Calculated properties

Task: estimate the HSE06 result for Mg2HgAs2 (P3m1).
Answer: computed band-gap energy 0.40 eV